Within DFT (PBE), C at the N position (CN) (next to 1 Ge and 2 Si) in Ge3Si3N8 [P-6] (x_C = 6.25%) is found to have a net spin moment of the cell of 1 μB and a largest spin moment on one atom of 0.878 μB.
Experiment gives SbSI (Pnma) an optical gap of 1.95 eV (paraelectric, 300 K, optical absorption edge). Within GLLB-SC, SbSI (antimony sulfoiodide) [Pnma] is found to have a computed band gap of 2.7 eV.
The (010) face of Ta6CN5 [Amm2] (13.7 Å thick layer) was studied in DFT (PBE), where its mean distance to the nearest neighbour equals 2.054 Å, its distance between the film's outermost nuclei equals 13.02 Å and its shortest distance between two atoms equals 1.945 Å.
The (110) face of Cd2SSe [P4/mmm] (5.5 Å thick layer) was studied in r²SCAN+rVV10, where its ionization energy equals 5.5 eV.
As measured, Al2O3 (α (corundum), R-3c) has a formation enthalpy of -1669.8 kJ/mol (298 K). Within SevenNet-l3i5+D3(BJ) (machine-learned potential), Al2O3 (alumina) [R-3] is found to have a formation energy of -3.0 eV/atom.
Nb at the Hf position (Nb(Hf)) in HfVS4 [P-3m1] (1 of 4 replaced) was studied in PBE+D3(BJ), where its density of states within about 0.4 eV of the Fermi level equals 0.462 states/eV per atom, its spin polarisation near the Fermi level equals 52.19 %, its net spin moment of the cell equals 4.126 μB and its largest spin moment on one atom equals 1.053 μB.
Within MACE-MPA-0 (machine-learned potential), PdSeS [P21/c] (remark: doubtful: it relaxed to a cell whose proportions differ from the given one's by over 8%) is found to have a bulk modulus of 31 GPa.
Experimentally, InSe (R3m) has a band gap of 1.25 eV (γ, single crystal, 298 K, PL peak energy, exfoliated multilayer flake about 20 nm thick, photoluminescence). InSe (indium monoselenide) [R3m] was studied in PBE0@PBE, where its computed band gap equals 1.5 eV.
Within r²SCAN+rVV10, C2Si [P3m1] is found to have a formation energy of 0.2 eV/atom.
Within DFT (PBE), the (010) face of CsGeBr2Cl [Cm] (8.0 Å thick layer) is found to have an ionization energy of 6.0 eV.
A neutral Ge vacancy (site 1 of 2) in Ge2PbC3 [P3m1] (24-atom cell) was studied in r2SCAN meta-GGA, where its mean outward shift of the defect site's first shell of neighbours equals 0.262 Å and its largest shift of a host atom equals 0.271 Å.
Hg at the Al position (HgAl) in InGaAl2PAs3 [Amm2] (1 of 8 replaced) was studied in WC, where its computed widest gap near the Fermi level equals 0.373 eV and its computed gap between filled and empty levels equals 0.000 eV.
SnPt2Se6 [P-3m1] was studied in r²SCAN+D3(BJ), where its density of states within about 0.4 eV of the Fermi level equals 0.114 states/eV per atom.
A two-dimensional crystal of MoSe2 (molybdenum diselenide) was studied in r2SCAN meta-GGA, where its electron affinity equals 3.8 eV.
The (110) face of MgCO3 (magnesium carbonate) [Pnma] (7.0 Å thick layer) was studied in DFT-LDA, where its electron affinity equals 3.0 eV.
Within r2SCAN meta-GGA, In at the Au position (InAu) (next to 6 Ga and 3 Zn) in AuZnGa [P31m] (1 of 9 replaced) is found to have a lattice constant a of 7.274 Å, a lattice constant c of 3.353 Å, a mean distance from the doped site to its 9 nearest neighbours of 2.801 Å and a change in volume per atom of 2.433 %.
Within r²SCAN+rVV10, a two-dimensional crystal of GeSSe [P3m1] (4 layers thick) (remark: doubtful) is found to have an electron affinity of 6.3 eV.
Within r2SCAN meta-GGA, the (10-10) face of hexagonal Laves phase ScOs2 (13.4 Å thick layer) is found to have a density of states within about 0.2 eV of the Fermi level of 1.042 states/eV per atom.
Sc2AsP [P4/mmm] was studied in WC (remark: doubtful: it includes the strain energy of another functional's geometry), where its energy of mixing from ScAs and ScP in the Fm-3m structure equals 11.35 meV/atom.
Within r2SCAN meta-GGA, Al2PAs [R3m] is found to have a hole mass (harmonic mean over directions) of 0.306 m_e.
Within DFT (PBEsol), a neutral Zr-on-Hf antisite (ZrHf) in HfZrN2 [P-3m1] (periodic cell with 32 atoms) is found to have a mean outward shift of the defect site's first shell of neighbours of 0.021 Å and a largest shift of a host atom of 0.021 Å.
SnPbSi3Ge5 [Cm] was studied in DFT-LDA, where its energy of mixing from Sn2Si3Ge5 and Pb2Si3Ge5 in the Imm2 structure equals 0.497 meV/atom.
A neutral H monovacancy (VH) in tetragonal cesium bifluoride (32-atom supercell, referenced to the pure elements) was studied in PBEsol+D3, where its formation energy equals 4.0 eV.
N at the O position (NO) (next to 1 Al, 1 Cd and 2 In) in CdInAlO4 [Imma] (1 of 16 replaced) was studied in r2SCAN meta-GGA, where its lattice constant a equals 5.974 Å, its lattice constant b equals 6.404 Å, its lattice constant c equals 8.927 Å, its mean distance from the doped site to its 4 nearest neighbours equals 2.110 Å and its change in volume per atom equals 0.366 %.